formula	space group	system	functional	total energy per atom referenced to zero strain [meV/atom]	average of the two in-plane principal stresses (tension taken as positive) [GPa]
PdAu₂Zn₂ intermetallic	R-3m, #166	(0001) plane strained biaxially by -0.5%	MACE-MPA-0 (machine-learned potential)	0.487	-0.964